{"formula": "Sr3PSb", "sg": "Pmmn, No. 59", "xc": "GGA-PBEsol", "median optical transition energy E_med [eV]": 2.930}
{"formula": "Zr2Pd2InP", "sg": "I-42d, No. 122", "xc": "rMGGAC", "median optical transition energy E_med [eV]": 2.458}
{"formula": "α-PbO2-type SnO2", "sg": "Pbcn", "case": "-1.5% biaxial strain in the (100) plane", "xc": "SCAN", "median optical transition energy E_med [eV]": 9.751, "E_strained − E_unstrained [meV per atom]": 3.744, "⟨σ_∥⟩ (tension positive) [GPa]": -3.628}
{"formula": "Li2LaYS4", "sg": "I-4m2, No. 119", "case": "using the Li2YLuS4 cell parameters", "xc": "r²SCAN", "median optical transition energy E_med [eV]": 6.490}
{"formula": "InGa6P4Sb3", "sg": "Cm, No. 8", "case": "uniaxially strained by +1.5% along [010]", "xc": "mTASK", "median optical transition energy E_med [eV]": 4.643}
{"formula": "thortveitite-type Sc2Si2O7", "case": "under 10 GPa pressure", "xc": "GGA-PBEsol", "median optical transition energy E_med [eV]": 9.701}
{"formula": "H2Ca2O3", "sg": "P-3m1, No. 164", "case": "uniaxially strained by -1.6% along [11-20]", "xc": "HSE06+BSE", "median optical transition energy E_med [eV]": 9.035}
{"formula": "ScAl6GaN8", "sg": "P3m1", "case": "+3.6% uniaxial strain along [0001]", "xc": "MN15-L", "median optical transition energy E_med [eV]": 8.642}
{"formula": "BeCu2GeS4", "sg": "I-4, No. 82", "case": "(001) plane strained biaxially by -0.5%", "xc": "GGA-PBEsol", "median optical transition energy E_med [eV]": 4.515, "E_strained − E_unstrained [meV per atom]": 0.361, "⟨σ_∥⟩ (tension positive) [GPa]": -0.608}
{"formula": "YScO3", "sg": "Pnma, No. 62", "xc": "v2-sregTM", "median optical transition energy E_med [eV]": 8.317}
{"formula": "Ag6Si2O7", "sg": "P2/c, No. 13", "case": "uniaxially strained by -1.5% along [010]", "xc": "r²SCAN", "median optical transition energy E_med [eV]": 5.886, "E_strained − E_unstrained [meV per atom]": 0.640, "tension-positive uniaxial stress [GPa]": -0.953}
{"formula": "PbTiO3", "sg": "R3m, No. 160", "case": "using the PbHfO3 cell parameters", "xc": "TASK", "median optical transition energy E_med [eV]": 7.133}
{"formula": "As4GeS8", "sg": "F-43m, No. 216", "case": "under 4.5 GPa pressure", "xc": "LDA", "median optical transition energy E_med [eV]": 3.505}
{"formula": "tetragonal PbBi2Ta2O9", "case": "using the BaBi2Ta2O9 cell parameters", "xc": "GGA-PBEsol", "median optical transition energy E_med [eV]": 5.816}
{"formula": "Zn4PbGeO8", "sg": "C2/m, No. 12", "xc": "r²SCAN", "median optical transition energy E_med [eV]": 8.202}
{"formula": "HgBrI", "sg": "Cmc2_1, No. 36", "case": "under 2 GPa pressure", "xc": "r2SCAN+D3(BJ)", "median optical transition energy E_med [eV]": 5.689}
{"formula": "InNbP2O8", "sg": "C2/m, No. 12", "case": "under 9 GPa pressure", "xc": "r²SCAN", "median optical transition energy E_med [eV]": 1.088}
{"formula": "CaHF", "sg": "F-43m, No. 216", "xc": "r²SCAN", "median optical transition energy E_med [eV]": 9.298}
{"formula": "AgGaSO", "sg": "P1, No. 1", "case": "ordering with P1 symmetry, 60% of pairs unlike", "xc": "TASK", "remark": "doubtful: a label or description may not fit the structure that was computed", "median optical transition energy E_med [eV]": 7.697}
{"formula": "Mg2HgZnS4", "sg": "Cm, No. 8", "case": "(010) plane strained biaxially by +1.5%", "xc": "GGA-PBEsol", "median optical transition energy E_med [eV]": 5.707, "E_strained − E_unstrained [meV per atom]": 2.923, "⟨σ_∥⟩ (tension positive) [GPa]": 1.504}
{"formula": "BeCd3TeS3", "sg": "Amm2, No. 38", "case": "using the BeHg3TeS3 cell parameters", "xc": "BEEF-vdW", "median optical transition energy E_med [eV]": 4.824}
{"formula": "Cs4Te3Se", "sg": "Pm", "xc": "revTPSS", "median optical transition energy E_med [eV]": 4.883}
{"formula": "MgGa2Te4", "sg": "Fmm2, No. 42", "xc": "r²SCAN", "median optical transition energy E_med [eV]": 4.476}
{"formula": "TeO3", "sg": "P6_322, No. 182", "xc": "SCAN", "median optical transition energy E_med [eV]": 7.971}